DFT-r2SCAN predicts that a Ga atom (bonded to 5 O; to 4 O without the defect; 3.47 Å from the defect) at interstitial H (charge -1; as a hydroxyl; nearest metals Ga at 2.3 Å, Ga at 2.5 Å, Ga at 2.6 Å, Ga at 2.7 Å and Ga at 2.9 Å) in amorphous In-Ga mixed oxide with a molar In-to-Ga ratio of 1:5 (remark: not checked against measurements; a learned potential made the glass; metals trap two of the electrons, and in HSE06 such forms are almost never as stable as charge +1; includes a lasting rearrangement of the glass; without the cell's charged background, about 0.2 eV higher per unit of positive charge; with the core hole its sign may differ) has an initial-state Ga 1s core-level shift (CLS) from the mean Ga binding energy in the defect-free film of -0.60 eV and a Ga 1s BE shift (initial state only, same atom, defective minus pristine) of -0.57 eV.
RPBE//rev-vdW-DF2 predicts that the reaction Pt(CH3)2(cod)* + H* → Pt(CH3)(cod)* + CH4* on Pt(111) (cod: 1,5-cyclooctadiene) (remark: this method puts whole depositions too far uphill) has a surface reaction energy ΔE, each adsorbate in its own cell of -1.01 eV.
DD-PBE0 on HSE06 geometries gives the complex formed by a Ca-for-Al substitution and a C-for-Al substitution in α-Al2O3 (charge +1, spin 1/2, about C1 symmetry, nucleus: Al with 6 O at 1.84 to 1.97 Å, 3.85 Å from the atom with the most spin) (remark: a lower, rearranged state exists; the sign means little, as η is near 1) a ²⁷Al quadrupolar coupling constant of 2.10 MHz.
LAK on r2SCAN geometries gives an O atom (bonded to 2 Ga and 1 Zn at 1.84 to 1.98 Å) in amorphous Ga-Zn mixed oxide with a molar Ga-to-Zn ratio of 1:1 (sample 3, generated by quenching, no defect introduced) (remark: such values missed their lab check; a learned potential made the glass) a C_Q(¹⁷O) of 4.02 MHz.
transition-state theory with Eckart tunneling on r2SCAN-D4//ωB97X-D3(BJ) gives the gas-phase protolysis SiBr4 + CH3SH → SiBr3SCH3 + HBr (remark: the same calculation in ωB97M-V missed its lab check on rates; part of the path wasn't followed, so the barrier may be higher) a log10 k_HPL at 100 °C (k in cm³/molecule/s) of -27.6, a log10 k_HPL at 200 °C (k in cm³/molecule/s) of -24.8, a log10 k_HPL at 300 °C (k in cm³/molecule/s) of -22.9 and a log10 k_HPL at 400 °C (k in cm³/molecule/s) of -21.6.
DD-PBE0 on HSE06 geometries gives the complex formed by an O monovacancy and a N-for-O substitution in cubic Y2O3 (charge +2, spin 1/2, about C1 symmetry, nucleus: O with 4 Y at 2.24 to 2.34 Å, 3.23 Å from the atom with the most spin) a ¹⁷O isotropic hyperfine coupling constant of -1.73 MHz, an anisotropic ¹⁷O hyperfine coupling constant b (A∥ = a + 2b) of -1.64 MHz, a ¹⁷O NQCC of -0.62 MHz and a Voronoi spin population of the atom of 0.009 electrons.
DFT-r2SCAN predicts that the complex formed by a Be-for-Ga substitution and a B-for-Ga substitution in GaN (most stable configuration of each charge state) (remark: not checked against measurements) has a relaxation volume ΔV_rel of the 0 charge state of -16.0 Å³, a slope of the defect formation energy versus biaxial strain in the (001) plane (tensile positive) for charge state 0 of 370 meV/%, a strain sensitivity of the defect formation energy under [100] uniaxial tensile stress, signed minimum over orientations (q = 0) of 123 meV/% and a strain sensitivity of the defect formation energy under [100] uniaxial tensile stress, signed maximum over orientations (q = 0) of 128 meV/%.
DFT-r2SCAN predicts that a free-standing [111] NW (diameter 0.77 nm) of Nb3Al in Pm-3n (24-atom Al6Nb18 repeat unit) (remark: magnetic here, unlike the bulk, perhaps spuriously; functionals differ widely on its moments) has a g(EF), electronic density of states per atom at the Fermi level of 0.638 states/(eV atom).
DD-PBE0 on r2SCAN geometries gives an excess Pt atom in non-crystalline InGaZnO4 (q = +4, EF = Eg/2 above the VBM, average of the lowest-energy sites of all cells) (remark: not checked against measurements; a learned potential made the glass) an insertion energy relative to an isolated Pt atom of -4.49 eV.
DFT-PBEsol gives H diffusion along the Σ7 (21-30)[0001] symmetric tilt grain boundary in hcp Ru (remark: the same calculation in r2SCAN missed its lab check) a diffusion activation energy along [0001], including any defect formation of 0.20 eV, a diffusion activation energy along [4-510], including any defect formation of 1.07 eV, a minimum activation energy over directions, referenced to bulk diffusion of -0.38 eV and a Qgb,min − Q_bulk + E_seg of -0.70 eV.
rev-vdW-DF2 predicts that an ordered monolayer of the thiol C10H5F17S (R-SH → RS* + ½ H2, R = 1H,1H,2H,2H-perfluorodecyl) on bare Cu(110) surface (surface density 3.19 molecules per nm², 2 in each cell) (remark: this kind of calculation missed its lab check; without the metal adatoms that real thiolates bind; such changes were mostly too negative; a thicker slab binds a little more weakly) has a work function shift ΔΦ on coating of 0.68 eV.
r2SCAN+rVV10 predicts that an N atom (in C3H8N; bonded to 2 C, and to 2 Si of the surface) of the adsorbed product of the step Hf(NEtMe)4 → Hf(NEtMe)3* + NEtMe* on fully dehydroxylated α-quartz SiO2(0001) face with surface siloxane bridges (coverage 0.70 × 10¹⁴ cm⁻²) (remark: the product may have lower forms) has a minimum N–C bond length of 1.50 Å, a max. N-C bond distance of 1.56 Å, a minimum adsorbate–substrate bond length d(N–Si) of 1.84 Å, a maximum bond length r_max(N–Si_surf) of 1.88 Å and a z − z(top heavy atom of the adsorbate-free surface) of 0.7 Å.
B3LYP-D4/C-PCM with no outer waters predicts that the monocation [Cd(C2H7NO)(OH)(H2O)4]⁺ in water solution (octahedral, singlet, ligand bound by 1 amine N, protonated at alcohol O; ligand, in any protonation state: ethanolamine) has a Cd-N(amino) bond length of 2.333 Å, a Cd–OH bond length of 2.213 Å, a minimum Cd–O(H2O) bond distance of 2.396 Å and a longest Cd–OH2 bond length of 2.454 Å.
r2SCAN on HSE06 geometries predicts that the complex formed by a Ti-for-Hf substitution and a C-for-O substitution in HfZrO4 in Pc (polar orthorhombic phase, Hf and Zr in alternate (001) planes, charge -1, spin 1/2, on the O site with 2 Hf and 1 Zr at a mean 2.11 Å, about C1 symmetry, nucleus: O with 2 Zr at 2.03 to 2.15 Å and 1 Hf at 2.11 Å, 2.93 Å from the atom with the most spin) (remark: this charge is never the stable one; in a test radical the isotropic part was over 25% off the all-electron value) has a ¹⁷O isotropic hyperfine coupling constant of -9.35 MHz and an anisotropic ¹⁷O hyperfine coupling constant b (A∥ = a + 2b) of -2.86 MHz.
DFT-r2SCAN predicts that PtAl2 in Fm-3m (fluorite structure, (111)[11-2] shear, other stress components relaxed) (remark: past the first instability in r2SCAN) has a volumetric strain at a shear strain of 17.5% of -0.1 %, a volumetric strain at a shear strain of 21% of -0.3 %, a volumetric strain at a shear strain of 24.5% of -0.6 %, a volumetric strain at a shear strain of 28% of -1.2 %, a volumetric strain at a shear strain of 31.5% of -1.7 % and a volumetric strain at a shear strain of 33% of -2.1 %.
HSE06 on r2SCAN geometries predicts that an O atom (bonded to 1 In, 2 Ga and 1 Zn; 3.79 Å from the defect) at interstitial H (charge -1; as a hydroxyl; nearest metals Ga at 2.2 Å, Zn at 2.4 Å, Zn at 2.5 Å, Ga at 2.5 Å and Zn at 2.6 Å) in amorphous In-Ga-Zn-O (In:Ga:Zn = 1:2:1) (remark: such values missed their lab check; a learned potential made the glass; metals trap two of the electrons, and in HSE06 such forms are almost never as stable as charge +1; includes a lasting rearrangement of the glass) has a C_Q(¹⁷O) of 3.10 MHz.